Calculations on BaTi0.25Zr0.75O3/KTaO3, coherently strained to (001)-oriented PbSnO3 with a dielectric-dependent hybrid + spin-orbit coupling (remark: this method failed a lab check: barrier for electrons) yield a conduction band offset ΔEc (positive if lower in BaTi0.25Zr0.75O3) of -0.358 eV.
With HSE06 + spin-orbit coupling, we obtain for ZnTe0.3125S0.6875/Hg0.0625Zn0.9375Se0.9375Te0.0625, coherently strained to (110)-oriented ZnSe a conduction band offset ΔEc (positive if lower in ZnTe0.3125S0.6875) of -0.139 eV, a valence band offset ΔEv (positive if lower in Hg0.0625Zn0.9375Se0.9375Te0.0625) of 0.144 eV, a calculated Eg(ZnS0.6875Te0.3125) of 1.96 eV and a calculated Eg(Hg0.0625Zn0.9375Se0.9375Te0.0625) of 1.97 eV.
With HSE06 + spin-orbit coupling, we obtain for GaSb0.125As0.875/In0.125Al0.25Ga0.625As, coherently strained to (001)-oriented GaAs a conduction band offset ΔEc (positive if lower in GaSb0.125As0.875) of 0.127 eV, a valence band offset ΔEv (positive if lower in In0.125Al0.25Ga0.625As) of 0.295 eV, a calculated Eg(GaAs0.875Sb0.125) of 1.06 eV and a calculated Eg(In0.125Al0.25Ga0.625As) of 1.48 eV.
Calculations on Ga0.875In0.125Sb/In0.3125Al0.5625Ga0.125Sb, coherently strained to (001)-oriented GaSb with HSE06 + spin-orbit coupling yield a conduction band offset ΔEc (positive if lower in Ga0.875In0.125Sb) of 0.528 eV, a valence band offset ΔEv (positive if lower in In0.3125Al0.5625Ga0.125Sb) of 0.176 eV, a calculated Eg(In0.125Ga0.875Sb) of 0.453 eV and a calculated Eg(In0.3125Al0.5625Ga0.125Sb) of 1.16 eV.
With HSE06 + spin-orbit coupling, we obtain for Ge0.1875Si0.8125/Ge, coherently strained to (001)-oriented Ge a conduction band offset ΔEc (positive if lower in Ge0.1875Si0.8125) of 0.628 eV, a valence band offset ΔEv (positive if lower in Ge) of -0.426 eV, a calculated Eg(Si0.8125Ge0.1875) of 0.513 eV and a calculated Eg(Ge) of 0.716 eV.
With HSE06 + spin-orbit coupling, we obtain for Al0.6875In0.3125As/In0.75Ga0.25As0.75P0.25, coherently strained to (110)-oriented InP a conduction band offset ΔEc (positive if lower in Al0.6875In0.3125As) of -0.662 eV, a valence band offset ΔEv (positive if lower in In0.75Ga0.25As0.75P0.25) of -0.261 eV, a calculated Eg(In0.3125Al0.6875As) of 1.63 eV and a calculated Eg(In0.75Ga0.25As0.75P0.25) of 0.710 eV.
With HSE06 + spin-orbit coupling, we obtain for GaP/AlP0.375As0.625, coherently strained to (001)-oriented GaP a conduction band offset ΔEc (positive if lower in GaP) of -0.552 eV, a valence band offset ΔEv (positive if lower in AlP0.375As0.625) of 0.107 eV, a calculated Eg(GaP) of 2.22 eV and a calculated Eg(AlAs0.625P0.375) of 1.77 eV.
Calculations on GaSb0.3125As0.6875/Al0.1875In0.8125As, coherently strained to (001)-oriented InP with HSE06 + spin-orbit coupling yield a conduction band offset ΔEc (positive if lower in GaSb0.3125As0.6875) of -0.226 eV, a valence band offset ΔEv (positive if lower in Al0.1875In0.8125As) of 0.349 eV, a calculated Eg(GaAs0.6875Sb0.3125) of 0.628 eV and a calculated Eg(In0.8125Al0.1875As) of 0.751 eV.